individual Mg atom on the (111) surface of Pt; r2SCAN+rVV10 (remark: the program warned about an electronic state); distance to the nearest Pt atom (at the easiest hop's saddle) 2.47 Å; height above the clean surface's outermost atom (at the easiest hop's saddle) 1.97 Å; Bader charge (at the easiest hop's saddle) 1.46 e; magnitude of its Hirshfeld spin moment (at the easiest hop's saddle) 0.00 μB